Simulation summary

formula; system; theory; remark; lower limit of log10 of the uptake-rate ratio Mo(110)/SiO2 at 150 °C; lower limit of log10 of the uptake-rate ratio Mo(110)/SiO2 at 250 °C; lower limit of log10 of the uptake-rate ratio Mo(110)/SiO2 at 350 °C; orders of magnitude by which uptake on Mo(110) is faster than on SiO2 at 150 °C, upper limit; orders of magnitude by which uptake on Mo(110) is faster than on SiO2 at 250 °C, upper limit; orders of magnitude by which uptake on Mo(110) is faster than on SiO2 at 350 °C, upper limit
clean Mo(110) vs. amorphous SiO2 with 4.1 OH/nm²; "initial uptake of Mo(CO)6 after the inhibitor acetylacetone (enol) (100 Pa; a full layer wherever it stays), p_precursor = 10 Pa"; transition-state theory on optB88-vdW//r²SCAN+rVV10 (no better than guessing on published processes); "r2SCAN+rVV10 missed its lab check on sticking probabilities; first steps on ideal surfaces, not a film's selectivity; one patch of a glass that a learned potential made; the limits are for a further step that takes 1 s or no time; the slab has a lower form; this approach missed its lab check on selectivity; uptake on Mo(110) is rough"; -16.6; -15.5; -13.5; -9.0; -7.9; -7.1